Calculated properties

[ωB97M-V/SMD//B3LYP-D4] splitting of the Si–Cl bond in Si(SiH₃)₃–Cl (a cluster mimicking Si after halogen-based etching) on reaction with HF under aqueous conditions, 1 additional explicit water molecule(s), etchant 1 mol/L, associative pathway (remark: this method missed its lab check): ΔGRC relative to isolated reactants (T = 25 °C) = 30.4 kJ/mol, ΔG(INT) vs. separated reactants (adduct, 25 °C) = 42.2 kJ/mol, relative free energy of the product complex (PC) at 25 °C, with the sum of the isolated reactants set to zero = 24.9 kJ/mol
[ωB97M-V/C-PCM//B3LYP-D4] cleavage of the B–O bond in the borosilicate glass model cluster B(OH)₂-OSi(OH)₃ by aqueous H₃PO₄, plus 4 explicit H2O, etchant conc. 1 M, proceeding associatively (remark: this method missed its lab check): ΔGRC relative to isolated reactants (T = 25 °C) = 10.3 kJ/mol, Gibbs free energy of the first transition state (B-O bond formation) relative to the separated reactants at 25 °C = 29.5 kJ/mol, free-energy difference at 25 °C (first intermediate, an adduct, minus separated reactants) = 33.3 kJ/mol, Gibbs energy ΔG of transition state 2 (transfer of hydrogen) relative to the infinitely separated reactants at 25 °C = 55.3 kJ/mol, relative free energy at 25 °C of the adduct formed as the second intermediate, with the sum of the isolated reactants set to zero = 48.8 kJ/mol, free energy at 25 °C of the third activated complex (cleavage of the B-O bond) with the separated reactants taken as zero = 54.8 kJ/mol
[LC-ωPBE-D3(BJ)/SMD//B3LYP-D4] the aqueous cleavage of the Ge-O bond of GeH(GeH3)2-OH (a cluster model of germanium) by OH⁻, 3 further explicit waters, etchant at 1 mol/L, associative path (remark: this method missed its lab check): ΔGRC relative to isolated reactants (T = 25 °C) = 17.0 kJ/mol, ΔG_TS1 referenced to the separate reactants (Ge–O bond making and H transfer, T = 25 °C) = 39.9 kJ/mol, ΔG(INT) vs. separated reactants (adduct, 25 °C) = 40.1 kJ/mol, free-energy change from the separated reactants to the second transition state (Ge–O bond scission accompanied by hydrogen transfer) at 25 °C = 40.3 kJ/mol, relative free energy of the product complex (PC) at 25 °C, with the sum of the isolated reactants set to zero = 18.7 kJ/mol
[ωB97M-V/C-PCM//B3LYP-D4] reaction of the F⁻ anion with GeH₂(SiH₃)–SiH₃ (model compound for SiGe) that cleaves the Ge–Si linkage in water, microsolvated by 6 additional H2O, c(etchant) = 1 mol/L, direct path without an adduct (remark: this method missed its lab check): ΔGRC relative to isolated reactants (T = 25 °C) = 37.7 kJ/mol, Gibbs energy of I1 relative to the free reactants, bond broken and a new group on the center, at 25 °C = 165.3 kJ/mol, Gibbs free energy change at 25 °C from the separated reactants to the second intermediate, with the bond broken and a new group bonded to the central atom = 155.4 kJ/mol, G_rel of the 3rd TS (H transfer, T = 25 °C, zero at separated reactants) = 161.2 kJ/mol, relative free energy of the product complex (PC) at 25 °C, with the sum of the isolated reactants set to zero = 47.1 kJ/mol
[PBE0-D3(BJ)/SMD//B3LYP-D4] reaction in water in which H₂O₂, acting with HCl, oxidizes the Ge–Si bond of GeH₃-SiH₃ (a molecular model of SiGe), 1 mol dm⁻³ preassociated etchant, 3 further water molecules treated explicitly, oxidation in one elementary step (remark: this method missed its lab check): ΔGRC relative to isolated reactants (T = 25 °C) = 30.9 kJ/mol, Gibbs free energy of activation from the separated reactants, Ge–O and Si–O forming, Ge–Si and O–O breaking, 2 H transferred, T = 25 °C = 130.2 kJ/mol, relative free energy of the product complex (PC) at 25 °C, with the sum of the isolated reactants set to zero = -392.5 kJ/mol
[LC-ωPBE-D3(BJ)/SMD//B3LYP-D4] aqueous cleavage of the Zr-O bond of Zr(OH)₃-OZr(OH)₃ (a cluster model of ZrO₂) by oxalic acid, 1 M etchant, 3 more waters treated explicitly, bond from the metal to the incoming group forms first (remark: this method missed its lab check; includes the metal's uptake of water; the metal may hold too few waters; forms with a further bridge, which can be much lower, were left out): ΔGRC relative to isolated reactants (T = 25 °C) = -87.5 kJ/mol, ΔG(INT1) at 25 °C relative to separated reactants (scissile bond intact, incoming non-water ligand coordinated to the metal) = -121.9 kJ/mol, Gibbs free energy of TS2 (Zr–O bond formation) relative to the separated reactants at 25 °C = -115.2 kJ/mol, second-intermediate free energy referenced to the free reactants (bond not yet broken, entering group other than water bonded to the metal, 25 °C) = -154.5 kJ/mol, free energy at 25 °C of the third activated complex (cleavage of the Zr-O bond) with the separated reactants taken as zero = -105.7 kJ/mol, relative free energy of the product complex (PC) at 25 °C, with the sum of the isolated reactants set to zero = -147.9 kJ/mol
[ωB97M-V/C-PCM//B3LYP-D4] Si-Ge bond breaking by H2O in the water-solvated SiH₂(GeH₃)-GeH₃ cluster model of SiGe, in neat water with 4 additional explicit waters, direct route without adduct formation (remark: this method missed its lab check): ΔGRC relative to isolated reactants (T = 25 °C) = 35.8 kJ/mol, free energy of TS1 with respect to the isolated reactants at 25 °C (Si–O bond forming, Si–Ge bond breaking, hydrogen transfer) = 130.6 kJ/mol, Gibbs free energy of the intermediate (bond cleaved, new group on the central atom) relative to the separated reactants at 25 °C = 110.4 kJ/mol, Gibbs energy ΔG at 25 °C of transition state 2 (2 hydrogen transfers) referenced to infinitely separated reactants = 115.8 kJ/mol, relative free energy of the product complex (PC) at 25 °C, with the sum of the isolated reactants set to zero = -20.0 kJ/mol
[ωB97M-V/C-PCM//B3LYP-D4] Si–C scission (cluster: Si(CH₃)(OH)₂-CH₃, model for: low-k OSG, etchant: aq. HF₂⁻), plus 3 explicit H2O, etchant conc. 1 M, proceeding associatively (remark: this method missed its lab check): ΔGRC relative to isolated reactants (T = 25 °C) = 15.5 kJ/mol, Gibbs free energy of the first transition state (Si-F bond formation) relative to the separated reactants at 25 °C = 68.4 kJ/mol, ΔG(INT) vs. separated reactants (adduct, 25 °C) = 60.7 kJ/mol, free energy of the second transition state (Si–C bond breaking and hydrogen transfer) relative to the isolated reactants at 25 °C = 155.3 kJ/mol, relative free energy of the product complex (PC) at 25 °C, with the sum of the isolated reactants set to zero = -90.7 kJ/mol
[ωB97M-V/SMD//B3LYP-D4] Si–N bond cleavage in the silicon nitride cluster model Si(NH₂)F₂-N(SiH₃)₂ by HF with H₃PO₄ in aqueous solution, reactants plus 3 explicit H2O, preformed etchant complex conc. 1 M, associative mechanism (remark: this method missed its lab check): ΔGRC relative to isolated reactants (T = 25 °C) = 27.4 kJ/mol, free-energy difference at 25 °C (first intermediate, an adduct, minus separated reactants) = -31.6 kJ/mol, Gibbs free energy of TS2 (Si–O bond formation) relative to the separated reactants at 25 °C = -5.1 kJ/mol, Int3 adduct free energy vs. free reactants (25 °C) = -69.9 kJ/mol, G(TS4) − G(separated reactants) for Si-N cleavage at 25 °C = -43.9 kJ/mol, relative free energy of the product complex (PC) at 25 °C, with the sum of the isolated reactants set to zero = -68.1 kJ/mol
[ωB97M-V/C-PCM//B3LYP-D4] aqueous cleavage of the Si-C bond of SiF3-CH2SiH3 (a cluster model of SiC or SiCO) by water (helped by ethylenediamine), plus 3 explicit H2O, etchant conc. 1 M, proceeding associatively (remark: this method missed its lab check): ΔGRC relative to isolated reactants (T = 25 °C) = 33.9 kJ/mol, ΔG_TS1 referenced to the separate reactants (Si–O bond making and H transfer, T = 25 °C) = 32.7 kJ/mol, free-energy difference at 25 °C (first intermediate, an adduct, minus separated reactants) = -28.5 kJ/mol, G(TS2) − G(separated reactants) for the Si–O bond-forming and H-transfer step at 25 °C = 15.9 kJ/mol, relative free energy at 25 °C of the adduct formed as the second intermediate, with the sum of the isolated reactants set to zero = 7.8 kJ/mol, Gibbs free energy of TS3 relative to separated reactants, Si-C cleavage with H transfer, at 25 °C = 109.5 kJ/mol
[PBE0-D3(BJ)/SMD//B3LYP-D4] aqueous-phase scission of the silicon–germanium bond in Si(GeH₃)(OH)₂-GeH₃ (a molecular model for SiGe) by the OH⁻ ion, plus 6 explicit H2O, etchant conc. 1 M, proceeding associatively (remark: this method missed its lab check): ΔGRC relative to isolated reactants (T = 25 °C) = -28.2 kJ/mol, ΔG_TS1 referenced to the separate reactants (Si–O bond making and H transfer, T = 25 °C) = 34.6 kJ/mol, free-energy difference at 25 °C (first intermediate, an adduct, minus separated reactants) = 5.2 kJ/mol, Gibbs free energy of TS2 (Si–Ge bond cleavage) relative to the separated reactants at 25 °C = 7.5 kJ/mol, Gibbs free energy change at 25 °C from the separated reactants to the second intermediate, with the bond broken and a new group bonded to the central atom = -32.8 kJ/mol, G_rel of the 3rd TS (H transfer, T = 25 °C, zero at separated reactants) = -26.9 kJ/mol
[r²SCAN-D4/SMD//B3LYP-D4] oxidation of the Si–H bond in the silicon cluster model Si(SiH₃)₃–H by aqueous Cl₂, 3 further explicit waters, etchant at 1 mol/L (remark: this method missed its lab check): ΔGRC relative to isolated reactants (T = 25 °C) = 30.2 kJ/mol, relative free energy of the product complex (PC) at 25 °C, with the sum of the isolated reactants set to zero = -278.9 kJ/mol
[ωB97M-V/SMD//B3LYP-D4] oxidative attack of H₂SO₅ on the Si–Ge bond of the SiH(GeH₃)(OH)–GeH₃ cluster model of SiGe in water, 3 extra explicit H2O, preassociated etchant at 1 mol/L, multistep oxidation (remark: this method missed its lab check): ΔGRC relative to isolated reactants (T = 25 °C) = 15.4 kJ/mol, ΔG_TS1 referenced to the separate reactants (Si–O bond making and H transfer, T = 25 °C) = 62.3 kJ/mol, free-energy difference at 25 °C (first intermediate, an adduct, minus separated reactants) = 52.8 kJ/mol, Gibbs energy ΔG of transition state 2 (transfer of hydrogen) relative to the infinitely separated reactants at 25 °C = 55.3 kJ/mol, relative free energy at 25 °C of the adduct formed as the second intermediate, with the sum of the isolated reactants set to zero = 44.0 kJ/mol, relative free energy of the product complex (PC) at 25 °C, with the sum of the isolated reactants set to zero = -447.0 kJ/mol
[r²SCAN-D4/SMD//B3LYP-D4] the aqueous cleavage of the Si-O bond of SiH(CH3)2-OSiH3 (a cluster model of a silylated oxide or low-k film) by HF, 3 further explicit waters, etchant at 1 mol/L, associative path (remark: this method missed its lab check): ΔGRC relative to isolated reactants (T = 25 °C) = 25.9 kJ/mol, ΔG(INT) vs. separated reactants (adduct, 25 °C) = 76.3 kJ/mol, G(TS2) − ΣG(isolated reactants) for Si–O bond breaking with 2 H transfers at 25 °C = 77.1 kJ/mol, relative free energy of the product complex (PC) at 25 °C, with the sum of the isolated reactants set to zero = 21.1 kJ/mol
[ωB97M-V/C-PCM//B3LYP-D4] Sn-O bond breaking by H2O in the water-solvated SnF₃-OSn(OH)₃ cluster model of SnO₂, hydrolyzed in pure water, 3 more waters included explicitly (remark: this method missed its lab check; includes the metal's uptake of water; the metal may hold too few waters; forms with a further bridge, which can be much lower, were left out): ΔGRC relative to isolated reactants (T = 25 °C) = -186.7 kJ/mol, Gibbs free energy of activation for Sn–O bond cleavage at 25 °C relative to the separated reactants = -116.3 kJ/mol, relative free energy of the product complex (PC) at 25 °C, with the sum of the isolated reactants set to zero = -147.2 kJ/mol
[DLPNO-CCSD(T)/CBS//B3LYP-D4 plus ωB97M-V/SMD solvation] O-O-bond-conserving cleavage of the Si-N bond of Si(NH₂)(OH)₂-NH₂ by anionic HO₂⁻ in water (cluster model of silicon nitride), plus 3 explicit H2O, etchant conc. 1 M, proceeding associatively (remark: this method missed its lab check): ΔGRC relative to isolated reactants (T = 25 °C) = 12.9 kJ/mol, Gibbs free energy of the first transition state (Si-O bond formation) relative to the separated reactants at 25 °C = 33.8 kJ/mol, free-energy difference at 25 °C (first intermediate, an adduct, minus separated reactants) = 14.4 kJ/mol, Gibbs energy ΔG at 25 °C of transition state 2 (2 hydrogen transfers) referenced to infinitely separated reactants = 33.2 kJ/mol, relative free energy at 25 °C of the adduct formed as the second intermediate, with the sum of the isolated reactants set to zero = -1.4 kJ/mol, free energy at 25 °C of the third activated complex (cleavage of the Si-N bond) with the separated reactants taken as zero = 11.0 kJ/mol
[ωB97M-V/C-PCM//B3LYP-D4] OH⁻ cleavage of the Si–H bond of SiH(NH₂)₂–H in water, a hydrogen-rich nitride or polysilazane cluster model, plus 3 explicit H2O, etchant conc. 1 M, proceeding associatively (remark: this method missed its lab check): ΔGRC relative to isolated reactants (T = 25 °C) = 41.8 kJ/mol, ΔG_TS1 referenced to the separate reactants (Si–O bond making and H transfer, T = 25 °C) = 60.8 kJ/mol, free-energy difference at 25 °C (first intermediate, an adduct, minus separated reactants) = 22.0 kJ/mol, Gibbs free energy of TS2 (Si–H bond cleavage) relative to the separated reactants at 25 °C = 49.4 kJ/mol, Gibbs free energy change at 25 °C from the separated reactants to the second intermediate, with the bond broken and a new group bonded to the central atom = 16.5 kJ/mol, G_rel of the 3rd TS (H transfer, T = 25 °C, zero at separated reactants) = 21.3 kJ/mol
[r²SCAN-D4/SMD//B3LYP-D4] Si–O scission by H₂F₃⁻(aq) at the Si(OH)₂-O linkage of the ring cluster Si(OH)₂O(SiH₂O) representing strained SiO₂, plus 3 explicit H2O, etchant conc. 1 M, proceeding associatively (remark: this method missed its lab check): ΔGRC relative to isolated reactants (T = 25 °C) = -4.9 kJ/mol, Gibbs free energy of the first transition state (Si-F bond formation) relative to the separated reactants at 25 °C = 13.4 kJ/mol, ΔG(INT) vs. separated reactants (adduct, 25 °C) = -38.1 kJ/mol, relative free energy of the product complex (PC) at 25 °C, with the sum of the isolated reactants set to zero = -119.4 kJ/mol
[PBE0-D3(BJ)/SMD//B3LYP-D4] aqueous cleavage of the Ge-O bond in Ge(GeH₃)₂(OH)-OGeH₃ (cluster model of germanium's native oxide) by HF, plus 3 explicit H2O, etchant conc. 1 M, proceeding associatively (remark: this method missed its lab check): ΔGRC relative to isolated reactants (T = 25 °C) = 7.0 kJ/mol, ΔG_TS1 referenced to the separate reactants (Ge–F bond making and H transfer, T = 25 °C) = 53.1 kJ/mol, ΔG(INT) vs. separated reactants (adduct, 25 °C) = 23.2 kJ/mol, Gibbs free energy of TS2 (Ge–O bond cleavage) relative to the separated reactants at 25 °C = 24.1 kJ/mol, relative free energy of the product complex (PC) at 25 °C, with the sum of the isolated reactants set to zero = 7.1 kJ/mol
[r²SCAN-D4/SMD//B3LYP-D4] the aqueous cleavage of the Ga-O bond of Ga(OH)2(H2O)-OGa(OH)2(H2O) (a cluster model of Ga2O3) by HF2⁻, 3 further explicit waters, etchant at 1 mol/L, a path on which the metal first binds the new group (remark: this method missed its lab check; includes the metal's uptake of water; the metal may hold too few waters; forms with a further bridge, which can be much lower, were left out): ΔGRC relative to isolated reactants (T = 25 °C) = -15.4 kJ/mol, Gibbs free energy of the first transition state (Ga-F bond formation) relative to the separated reactants at 25 °C = -8.2 kJ/mol, ΔG(INT1) at 25 °C relative to separated reactants (scissile bond intact, incoming non-water ligand coordinated to the metal) = -30.9 kJ/mol
[LC-ωPBE-D3(BJ)/SMD//B3LYP-D4] HF-mediated Si-Si bond rupture of SiH₂(NH₂)-SiH₃ in aqueous solution, a cluster model of SRN (silicon-rich nitride), plus 3 explicit H2O, etchant conc. 1 M, proceeding associatively (remark: this method missed its lab check): ΔGRC relative to isolated reactants (T = 25 °C) = 4.7 kJ/mol, Gibbs free energy of the first transition state (Si-F bond formation) relative to the separated reactants at 25 °C = 16.6 kJ/mol, free-energy difference at 25 °C (first intermediate, an adduct, minus separated reactants) = -41.5 kJ/mol, relative free energy at 25 °C of the adduct formed as the second intermediate, with the sum of the isolated reactants set to zero = 11.4 kJ/mol, relative Gibbs energy of transition state 3 (separated reactants = 0), Si–Si bond cleavage, 25 °C = 58.1 kJ/mol, relative Gibbs energy of IM3 at 25 °C (bond broken, new group bound to the center, separated reactants = 0) = 46.1 kJ/mol
[LC-ωPBE-D3(BJ)/SMD//B3LYP-D4] bond-breaking attack by aqueous OH⁻, with N(CH₃)₄⁺ present, on the Si–C bond of the low-k SiOCH model cluster Si(OSiH₃)₂(OH)–CH₃, reactants plus 3 explicit H2O, preformed etchant complex conc. 1 M, associative mechanism (remark: this method missed its lab check): ΔGRC relative to isolated reactants (T = 25 °C) = -17.0 kJ/mol, Gibbs free energy of the first transition state (Si-O bond formation) relative to the separated reactants at 25 °C = 55.3 kJ/mol, ΔG(INT) vs. separated reactants (adduct, 25 °C) = 26.1 kJ/mol, free energy of the second transition state (Si–C bond breaking and hydrogen transfer) relative to the isolated reactants at 25 °C = 137.1 kJ/mol, relative free energy of the product complex (PC) at 25 °C, with the sum of the isolated reactants set to zero = -97.6 kJ/mol
[ωB97M-V/SMD//B3LYP-D4] the aqueous cleavage of the Zn-O bond of Zn(OH)(H2O)2-OIn(OH)2(H2O) (a cluster model of an oxide of In, Ga, Zn or Sn, such as IGZO or ITO) by HF, 3 further explicit waters, etchant at 1 mol/L, a path on which the metal first binds the new group (remark: this method missed its lab check; includes the metal's uptake of water; the metal may hold too few waters; forms with a further bridge, which can be much lower, were left out): ΔGRC relative to isolated reactants (T = 25 °C) = -41.1 kJ/mol, Gibbs free energy of the first transition state (Zn-F bond formation) relative to the separated reactants at 25 °C = -21.2 kJ/mol, ΔG(separated reactants → intermediate) at 25 °C, with the bond still intact and a new ligand other than water on the metal = -44.8 kJ/mol, ΔG(TS2) relative to separated reactants at 25 °C, Zn–O forms and Zn–O breaks = -8.5 kJ/mol, relative free energy of the product complex (PC) at 25 °C, with the sum of the isolated reactants set to zero = -28.4 kJ/mol
[LC-ωPBE-D3(BJ)/SMD//B3LYP-D4] Si–O cleavage reaction Si(OSiH₃)(CH₃)₂–OSiH₃ + HF + H₃PO₄ in water (cluster model of low-k OSG), reactants plus 3 explicit H2O, preformed etchant complex conc. 1 M, associative mechanism (remark: this method missed its lab check): ΔGRC relative to isolated reactants (T = 25 °C) = 29.0 kJ/mol, ΔG_TS1 referenced to the separate reactants (Si–F bond making and H transfer, T = 25 °C) = 83.6 kJ/mol, ΔG(INT) vs. separated reactants (adduct, 25 °C) = 81.8 kJ/mol, relative free energy of the product complex (PC) at 25 °C, with the sum of the isolated reactants set to zero = 14.3 kJ/mol